Simulation summary

When PbMg2Zn2SeTe4 (No. 8) is calculated with r²SCAN, the formation energy is -0.77 eV/atom.

We ran AM05 on WMnFeGa (No. 215) and found that its formation energy is -0.15 eV/atom.

We ran rev-vdW-DF2 on In5SbS4Te5 (P3m1) and found that its formation energy is -0.35 eV/atom.

When K2CaPbI6 (Fm-3m) is calculated with PBEsol+D3(BJ) (remark: doubtful: it includes the strain energy of another functional's geometry), the formation energy is -1.66 eV/atom.

When Fr4AgBr3 (No. 65) is calculated with HSE06, the formation energy is -1.36 eV/atom.

When ScIrRu2 (No. 123) is calculated with RPA@r²SCAN, the formation energy is -0.26 eV/atom.

We ran r²SCAN on YSc3Ru6Ni2 (R3m) and found that its formation energy is -0.41 eV/atom.

We ran SCAN on ZrNb3Si2 (No. 42) (remark: doubtful: it includes the strain energy of another functional's geometry) and found that its formation energy is -0.64 eV/atom.

We ran SG4 on PbLaN (No. 129) and found that its formation energy is -0.69 eV/atom.

We ran PBEsol on Ti5Pb (Cmmm) and found that its formation energy is -0.08 eV/atom.

When Au2Mn (No. 139) is calculated with TPSS (remark: doubtful: it includes the strain energy of another functional's geometry), the formation energy is -0.12 eV/atom.

When CuGa2SiO6 (P-6m2) is calculated with PBEsol (remark: doubtful: it includes the strain energy of another functional's geometry), the formation energy is -1.62 eV/atom.